Calculated properties

Ti₂NiPd₆ (space group No. 69); r²SCAN; real part of the dielectric function at 633 nm 2.8; ε_2 at 633 nm 29
Ca₅Ag₂Zn (space group No. 140); r²SCAN; real part of the dielectric function at 633 nm -12; ε_2 at 633 nm 7.6
Ca₂Cu₃Zn (space group No. 69); r²SCAN; real part of the dielectric function at 633 nm -11; ε_2 at 633 nm 7.7
Ba₂NiSn₃ (space group No. 69); r²SCAN; real part of the dielectric function at 633 nm 4.5; ε_2 at 633 nm 11
La₃InGa₂ (space group No. 123); r²SCAN; real part of the dielectric function at 633 nm -2.7; ε_2 at 633 nm 22
ScIrZn (space group Cmcm); r²SCAN; real part of the dielectric function at 633 nm -1.7; ε_2 at 633 nm 15
LaSe₂ (space group No. 129); r²SCAN+rVV10; real part of the dielectric function at 633 nm 2.4; ε_2 at 633 nm 1.3
CrMnFe2 (space group P4mm); r²SCAN; real part of the dielectric function at 633 nm 1.1; ε_2 at 633 nm 25
LaAuAl₅ (space group No. 123); r²SCAN; real part of the dielectric function at 633 nm 0.56; ε_2 at 633 nm 21
YRh₂In₂ (space group No. 11); r²SCAN; real part of the dielectric function at 633 nm -2.4; ε_2 at 633 nm 16
Fe₂RhCu (space group No. 123); r²SCAN; real part of the dielectric function at 633 nm -10; ε_2 at 633 nm 26
LaMg₄Zn₂ (space group No. 136); r²SCAN; real part of the dielectric function at 633 nm -20; ε_2 at 633 nm 20
ZrAuZn₁₁ (space group No. 12); r²SCAN; real part of the dielectric function at 633 nm -0.54; ε_2 at 633 nm 25
RhZn (space group No. 221); r²SCAN; real part of the dielectric function at 633 nm -0.68; ε_2 at 633 nm 9.6
Cu₆ZnGe (space group No. 187); r²SCAN; real part of the dielectric function at 633 nm -16; ε_2 at 633 nm 11
Hf (space group No. 63); r²SCAN; real part of the dielectric function at 633 nm 2.4; ε_2 at 633 nm 25
ZrRhPdIn (space group No. 216); r²SCAN; real part of the dielectric function at 633 nm 7.5; ε_2 at 633 nm 12
SrIrZn (space group No. 74); r²SCAN; real part of the dielectric function at 633 nm -5.2; ε_2 at 633 nm 18
CaCuAl2 (space group Cmcm); r²SCAN; real part of the dielectric function at 633 nm 0.62; ε_2 at 633 nm 19
Ti₃Ni₂Ga₃ (space group No. 189); r²SCAN; real part of the dielectric function at 633 nm 1.7; ε_2 at 633 nm 27
Mg₉In₂Al (space group No. 123); r²SCAN; real part of the dielectric function at 633 nm -27; ε_2 at 633 nm 17
Au₆InSn (space group No. 139); r²SCAN; real part of the dielectric function at 633 nm -17; ε_2 at 633 nm 16
TiFe₃Rh₄ (space group No. 123); r²SCAN; real part of the dielectric function at 633 nm 17; ε_2 at 633 nm 39
Hf₃Zr₄Co₂ (space group No. 12); r²SCAN; real part of the dielectric function at 633 nm 0.58; ε_2 at 633 nm 22